DFT results

CdZn₅SSe₅ in P3m1, trigonal / r2SCAN0 / computed lowest direct band-gap energy E_dir 3.310 eV
Se₂Br in C2/m, monoclinic, cell parameters taken from Se₂Cl / GW (G0W0 from r2SCAN) / computed lowest direct band-gap energy E_dir 1.599 eV